compound & case & theory & remark & result \\
\hline
amorphous HfO2 with 6.7 OH per nm² & reaction O-H* + Hf(MeCp)2Me2 → O-Hf(MeCp)2Me* + CH4 (Hf(MeCp)2Me2 = dimethylbis(methylcyclopentadienyl)hafnium) at a full inhibitor layer of acetic acid (bound by AcOH + OH* → C2H3O2* + H2O; 6.7 per nm²), less one molecule per cell,, 1.19 nm² cell & r2SCAN+rVV10 & not checked against measurements; a surface atom is drawn up, over an unknown barrier; an unconfirmed saddle; one patch of a glass that a learned potential made & transition-state level, with the zero of energy at the separated reactants 0.60 eV; reaction barrier from the adsorbed state 1.41 eV; shift of the transition-state energy by the inhibitor, inhibited less uninhibited surface, each at its best site 1.12 eV \\
bare Ru(0001) & reaction [C4H10O3P]H* + Ru(EtCp)(dmpd) → [C4H10O3P]Ru(EtCp)* + Hdmpd (Ru(EtCp)(dmpd) = (2,4-dimethylpentadienyl)(ethylcyclopentadienyl)ruthenium) at a full inhibitor layer of butylphosphonic acid (bound by BuPO3H2 → PC4H10O3* + ½ H2; 5.7 per nm²), less one molecule per cell,, 1.57 nm² cell & rev-vdW-DF2//r2SCAN+rVV10 & not checked against measurements; from a constrained structure, not a true saddle; the reference layer relaxed to a lower form & transition-state level, with the zero of energy at the separated reactants 3.97 eV; reaction barrier from the adsorbed state 4.48 eV \\
amorphous SiO2 with 4.1 OH/nm² & reaction Mo(CO)6 → Mo(CO)5* + CO at a full inhibitor layer of benzotriazole (bound by benzotriazole + OH* → C6H4N3* + H2O; 2.1 per nm²), less one molecule per cell,, 1.45 nm² supercell & optB88-vdW//r2SCAN+rVV10 & not checked against measurements; one patch of a glass that a learned potential made; the reference layer relaxed to a lower form; the slab has a lower form & transition-state level, with the zero of energy at the separated reactants 0.52 eV; reaction barrier from the adsorbed state 1.29 eV; shift of the transition-state energy by the inhibitor, inhibited less uninhibited surface, each at its best site 0.38 eV; final-state energy with products adsorbed, relative to reactants at infinite separation -0.11 eV; ΔE_rxn (separated reactants → separated products) 0.26 eV \\
a-Si3N4 surface bearing 4.3 NH2 groups and 4.3 NH groups per nm² & reaction [C5HF6O2]* + Ru(tmm)(CO)3 → [C5HF6O2]Ru(tmm)(CO)2* + CO (Ru(tmm)(CO)3 = tricarbonyl(trimethylenemethane)ruthenium) at a full inhibitor layer of hexafluoroacetylacetone (enol) (bound by Hhfac + NH2* → C5HO2F6* + NH3; 1.7 per nm²), 1.16 nm² supercell & HSE06-D3(BJ)//r2SCAN+rVV10 & not checked against measurements; its edge-sharing tetrahedra may be unusually reactive; one patch of a glass that a learned potential made; the slab has a lower form & transition-state level, with the zero of energy at the separated reactants 1.76 eV; reaction barrier from the adsorbed state 2.21 eV; final-state energy with products adsorbed, relative to reactants at infinite separation 1.45 eV; ΔE_rxn (separated reactants → separated products) 1.45 eV \\